Nb substituting for Mo next to F substituting for S in free-standing single-layer 2H-MoS₂
functional: r2SCAN+rVV10
remark: a lower bound, as the guest's own compounds aren't counted; not checked against measurements
formation energy E_f (q = 0, Mo-rich, μ_Nb from bcc Nb, μ_F from F₂ gas): -4.06 eV
formation energy E_f (q = 0, S-rich, μ_Nb from bcc Nb, μ_F from F₂ gas): -5.44 eV